PBE+D4+SOC gives the (100) face of AlSb (space group Cmcm) (film thickness 10.9 Å) (remark: doubtful) an electronic density of states near the Fermi level (within about 0.2 eV) of 0.470 states/eV per atom.

PBE predicts that CoCuAl (space group P3m1) has an electronic density of states near the Fermi level (within about 0.2 eV) of 0.827 states/eV per atom, a ⟨v_F⟩ of 2.591 10⁵ m/s, a spin polarisation near the Fermi level of -49.39 %, a G_Hill of 55.00 GPa, a Young's modulus (Voigt–Reuss–Hill average) of 145.2 GPa and an elastic stiffness c11 of 222.6 GPa.